Simulation summary

[PBEsol] TiNbO4 (I-4m2, tetragonal), uniaxially strained by +1.6% along [110]: magnetic moment = 0.09 μB per atom